First-principles data

r2SCAN+rVV10 run on Ge(111) covered by 1 ML Br (one per top Ge atom), etch step (*Ge)3GeBr + F2(g) → (*Ge)2GeBrF + *GeF (F2 breaking the Ge-Ge back bond), 1.25 nm² cell (remark: other bonds change too) finished: length of the new Ge-F bond in the product (shorter of two) = 1.79 Å, length of the new Ge-F bond in the product (longer of two) = 1.85 Å
r2SCAN+rVV10 run on GeO2(110) (rutile, P4_2/mnm, clean surface), etch step *GeF3 + HF(g) → *GeF3-F + H (on 1 O) (HF splitting its H-F bond; once the site has reacted with 3 HF), 1.07 nm² cell (remark: sensitive to the slab's thickness) finished: r(Ge–F) (newly formed bond, product) = 1.79 Å